Computed values

We ran LDA on Mg4SSe2Te [Pmm2] and found that its bulk modulus B0 is 50 GPa.
When the Sr-Co-Cu compound Sr2CoCu [R3m, No. 160] is calculated with PBEsol, the bulk modulus B0 is 27 GPa.
When the Ir-Mg-In compound Ir4Mg3In5 [P-43m, No. 215] is calculated with PET-OMat-S (machine-learned potential), the bulk modulus B0 is 92 GPa.
We ran PBEsol on Na2NiO2 [R-3m] and found that its bulk modulus B0 is 39 GPa.
We ran PET-OMat-S (machine-learned potential) on the magnesium cobalt antimonide MgCoSb [F-43m, No. 216] and found that its bulk modulus B0 is 87 GPa.
When Ag2InGaO4 [P-3m1] is calculated with MACE-MPA-0+D3(BJ) (machine-learned potential), the bulk modulus B0 is 120 GPa.
When Fr2KIBr2 [C2/m, No. 12] is calculated with PBEsol, the bulk modulus B0 is 11 GPa.
When Nb4Ru [R-3m] is calculated with HSE06, the bulk modulus B0 is 218 GPa.
When LuMoO4I [C2/m, No. 12] is calculated with PBEsol, the bulk modulus B0 is 76 GPa.
We ran MACE-MPA-0 (machine-learned potential) on the Ca-Mg-Zn-Al compound CaMgZn2Al2 [P-3m1, No. 164] and found that its bulk modulus B0 is 47 GPa.
When the scandium palladium gallium silicide Sc3Pd2Ga3Si [P-62m, No. 189] is calculated with HSE06, the bulk modulus B0 is 109 GPa.
We ran SevenNet-0 (machine-learned potential) on the Nb-Ru-Ir compound Nb3Ru4Ir [I4/mmm, No. 139] and found that its bulk modulus B0 is 232 GPa.
We ran PET-MAD-S 1.6+D3(BJ) (machine-learned potential) on the cesium rubidium gold chloride CsRbAuCl [F-43m, No. 216] and found that its bulk modulus B0 is 14 GPa.
We ran PET-MAD-S 1.6 (machine-learned potential) on InBN2 [P-4m2, No. 115] and found that its bulk modulus B0 is 221 GPa.
We ran WC on Pb2TeCl2 [P-3m1] and found that its bulk modulus B0 is 37 GPa.
When Sr2MnCdO2Se2 [Cm, No. 8] is calculated with PET-OMat-S (machine-learned potential), the bulk modulus B0 is 51 GPa.
We ran PBEsol on the sodium gallium bromide Na4GaBr5 [I4/m, No. 87] and found that its bulk modulus B0 is 22 GPa.
When the rubidium potassium zinc phosphide RbKZn2P2 [P-3m1, No. 164] is calculated with PET-OMat-S (machine-learned potential), the bulk modulus B0 is 36 GPa.
We ran PBEsol on Mg6TeS5 [Pm, No. 6] and found that its bulk modulus B0 is 52 GPa.
We ran PET-OMat-S (machine-learned potential) on Ti2Ta4CN5 [P3m1, No. 156] and found that its bulk modulus B0 is 292 GPa.
When the niobium zinc aluminum carbide Nb4ZnAlC2 [P-6m2, No. 187] is calculated with PBEsol, the bulk modulus B0 is 176 GPa.
When the potassium lithium magnesium telluride KLiMgTe2 [P3m1, No. 156] is calculated with LDA+U, the bulk modulus B0 is 26 GPa.
We ran PET-OMAD-S (machine-learned potential) on Ge3Si6C [R3m] and found that its bulk modulus B0 is 90 GPa.
When the Ru-Ni-Cu compound RuNiCu4 [P4/mmm, No. 123] is calculated with PBEsol, the bulk modulus B0 is 203 GPa.
We ran PBEsol on the potassium gold fluoride KAuF6 [R-3, No. 148] and found that its bulk modulus B0 is 14 GPa.
We ran MACE-MPA-0 (machine-learned potential) on the Sr-Ni-Au-Zn compound SrNiAuZn2 [Cmcm, No. 63] and found that its bulk modulus B0 is 63 GPa.
When TaTiHfNb3Si4 [Pm, No. 6] is calculated with PBEsol, the bulk modulus B0 is 193 GPa.
When Ca2H2O2ClBr [P3m1, No. 156] is calculated with PBEsol, the bulk modulus B0 is 44 GPa.
When the platinum nickel palladium silicide Pt4NiPd3Si4 [I-42m, No. 121] is calculated with PBEsol, the bulk modulus B0 is 217 GPa.
When HgZnSn2As4 [I-4] is calculated with PET-OMAD-S (machine-learned potential), the bulk modulus B0 is 56 GPa.
When GaAl3B2P6 [P3m1] is calculated with PET-OMAD-S (machine-learned potential), the bulk modulus B0 is 98 GPa.
We ran PBEsol on Ba2Sr2Mg4Si3Ge [I4mm, No. 107] and found that its bulk modulus B0 is 41 GPa.